Calculated properties

Formula & Symmetry & Method & Remark & Result \\
\hline
intermetallic CaAg2 & #74 & PBEsol + Boltzmann transport & the same calculation in r2SCAN missed its lab check & phonon-limited electrical resistivity along a at 373 K 6.93 μΩ cm; phonon-limited electrical resistivity along b at 373 K 12.8 μΩ cm; ρ_ph along the c axis at 373 K 10.0 μΩ cm; directionally averaged electron-phonon resistivity at 373 K 9.31 μΩ cm \\
LaCu2Si2 & I4/mmm & r2SCAN with spin–orbit coupling + Boltzmann transport & the same calculation in r2SCAN missed its lab check & phonon-limited electrical resistivity along a at 373 K 17.0 μΩ cm; ρ_ph along the c axis at 373 K 16.0 μΩ cm; directionally averaged electron-phonon resistivity at 373 K 16.6 μΩ cm \\